First-principles data

Task: estimate the r2SCAN meta-GGA result for a Zn atom (bonded to 3 O; to 4 O without the defect; 1.80 Å from the defect) at an O vacancy (charge 0; the missing O was bonded to 1 In, 1 Ga and 2 Zn; nearest metals In at 1.5 Å, Ga at 1.8 Å, Zn at 1.8 Å, Zn at 2.8 Å and Ga at 3.7 Å) in amorphous 2:1:1 indium-gallium-zinc oxide (remark: not checked against measurements; a learned potential made the glass; with the core hole its sign may differ).
Answer: Zn 1s XPS binding energy shift (initial-state approximation) referenced to the mean of all Zn sites in the defect-free film 0.39 eV and defect-induced initial-state shift in the Zn 1s binding energy of the same atom 0.82 eV